{"compound": "vapor-phase ligand metathesis of TaH3Cl2 with AlH3 giving TaH4Cl and AlH2Cl", "method": "ωB97X-D3(BJ)", "Ta-H distance (new bond, first product) [angstrom]": 1.76, "MBO of the newly formed Ta–H bond in product 1": 0.97, "partial atomic charge (Hirshfeld) on Ta in product 1 [e]": 0.59, "length of the newly formed Al–Cl bond in the second product [angstrom]": 2.10, "MBO(Al–Cl) for the new bond in the second product": 1.18, "Hirshfeld atomic charge of Al in the second reaction product [e]": 0.52}